Calculations on a neutral antimony vacancy (site 2 of 6) in InAl₅Sb₆ [#6] (24-atom cell) with HSE06 hybrid DFT yield a theoretical widest gap near the Fermi level of 0.492 eV and a theoretical gap between filled and empty levels of 0.000 eV.
Calculations on Y₃PtAl₃Si₂ [#189] with r2SCAN meta-GGA yield a lattice constant a of 6.888 Å and a lattice constant c of 4.236 Å.
Calculations on a (10-10)-oriented slab of MgLaPd₂Ge₂ (about 8 Å thick (on the ordered crystal's own axes), with Ag for the outermost Pd) with DFT (PBEsol) yield a mean distance to the nearest neighbour of 2.666 Å, a height between the outermost atoms of 6.560 Å and a distance from a replaced site to the nearest atom of the rest of the film of 2.617 Å.
With DFT (PBEsol), we obtain for SrCaAl₂O₅ [#8] (remark: doubtful) a hole mass (harmonic mean over directions) of 1.349 m_e.
With HSE06 hybrid DFT, we obtain for a neutral sulfur vacancy (4-fold site) in KAlS₂ [#5] (32-atom cell) a theoretical widest gap near the Fermi level of 3.219 eV and a theoretical gap between filled and empty levels of 3.219 eV.
Calculations on SrMgAu₂Zn [#5] with TM yield a density of states within about 0.4 eV of the Fermi level of 0.465 states/eV per atom.
With HSE06 hybrid DFT, we obtain for the Ta₃NbV(100) surface [#12] (6.6 Å film) a density of states within about 0.2 eV of the Fermi level of 1.013 states/eV per atom.
With r2SCAN meta-GGA, we obtain for the (101) surface of BaScSi [P4/nmm] (8.0 Å film) a theoretical band gap of 0.00 eV.
With r2SCAN+rVV10, we obtain for Co4Ni [I4/m] a volume of 10.6 Å³/atom.
Calculations on a neutral oxygen self-interstitial in HCrO₂ [#9] (32-atom cell) with PBEsol+DMFT yield a largest lasting moment of a d shell in the paramagnet of 2.944 μB and a largest instantaneous moment of a d shell of 3.071 μB.
Calculations on a silver substitutional on ruthenium in TaMoRu₃Pt₃ [#187] (1 in 9) with r2SCAN meta-GGA yield a density of states within about 0.4 eV of the Fermi level of 0.596 states/eV per atom.
With r2SCAN+rVV10, we obtain for a molybdenum substitutional on germanium in Hf₃Ge₂ [#127] (1 in 12) (remark: doubtful: it includes the strain energy of another functional's geometry) a substitution energy of 3.18 eV.
Calculations on Hf2Zr2Ta3NbSn4 [C2] with r2SCAN meta-GGA yield a density of 10.87 g/cm³, a mean distance to the nearest neighbour of 2.893 Å, a lattice constant a of 5.733 Å, a lattice constant b of 15.32 Å, a lattice constant c of 5.738 Å and a β of the conventional cell of 90.29 °.
With DFT (PBEsol), we obtain for Sn₂LaBi₃Pb₂O₁₂ [#146] a volume of 15.9 Å³/atom.
Calculations on Ca4TeSF4 [Cmmm] with rSCAN (remark: doubtful: it includes the strain energy of another functional's geometry) yield an energy of mixing from Ca2TeF2 and Ca2SF2 in the I4/mmm structure of 23.70 meV/atom.
With HSE06 hybrid DFT, we obtain for the BeCdSn₂As₄(100) surface [#82] (5.8 Å film) a theoretical smallest direct gap of 1.183 eV.
Calculations on a zinc substitutional on silver in AgCu₃ [#123] (25% Zn) with DFT-LDA yield a density of states within about 0.4 eV of the Fermi level of 0.284 states/eV per atom.
With r2SCAN meta-GGA, we obtain for CrPd₅Au₆ [#71] (remark: not the ground state) a volume of 16.2 Å³/atom.
With SOGGA11, we obtain for Pt₃CuNiAl₃ [#107] (remark: doubtful: it includes the strain energy of another functional's geometry) a formation energy of -0.53 eV/atom.
With PET-OMat-S (machine-learned potential), we obtain for the aluminum monophosphide(001) surface [#136] (11.7 Å film) a surface energy of 0.82 J/m2.
Calculations on the (11-20) surface of CdHg3ZnTe5 [R3m] (4.5 Å film) with r2SCAN+D3(BJ) yield an ionization potential of 5.36 eV.
With HISS, we obtain for Ca₂CdAg [#123] a volume of 27.9 Å³/atom.
Calculations on Br substituting for Te in CuSbTe [P213] (1 in 8) with r2SCAN meta-GGA yield a lattice constant a of 6.555 Å, a mean distance from the doped site to its 4 nearest neighbours of 2.861 Å and a change in volume per atom of 0.245 %.
Calculations on a titanium substitutional on zirconium in dizirconium silicide [#140] (1 in 16) with mBEEF (remark: doubtful: it includes the strain energy of another functional's geometry) yield a substitution energy of 0.44 eV.
With r2SCAN+SOC, we obtain for a neutral Zn interstitial in Zr4ZnN3 [P63/mmc] (48-atom cell, from the pure elements) (remark: doubtful: it includes the strain energy of another functional's geometry) a formation energy of -1.16 eV.
Calculations on the (11-20) surface of Pb4SnSeTe4 [R-3m] (4.5 Å film) with HSE06 hybrid DFT yield an ionization potential of 4.99 eV.
Calculations on HfZr2Ag [P4/mmm] with SevenNet-0 (machine-learned potential) (remark: doubtful: it relaxed to a cell whose proportions differ from the given one's by over 8%; without LO-TO splitting) yield a highest zone-center phonon of 149 cm-1.
Calculations on a neutral gallium-on-lanthanum antisite in La₄AgGa [#124] (24-atom cell) with r2SCAN+D3(BJ)-ATM+SOC yield a density of states within about 0.4 eV of the Fermi level of 1.101 states/eV per atom.
Calculations on GaAl₂N₂P [#1] with HSE06 hybrid DFT yield a theoretical widest gap near the Fermi level of 0.583 eV and a theoretical gap between filled and empty levels of 0.583 eV.
With DFT-LDA, we obtain for a phosphorus substitutional on germanium in α-PbO2-type germanium(IV) oxide (1 in 8) (remark: doubtful: it includes the strain energy of another functional's geometry) a substitution energy of 1.64 eV.
With r2SCAN meta-GGA, we obtain for the BaRh₂In(10-10) surface [#194] (4.0 Å film) a surface energy of 1.20 J/m2.
With PET-MAD-S 1.6 (machine-learned potential), we obtain for MoW₅Al₈ [#65] an elastic Debye temperature of 387.7 K.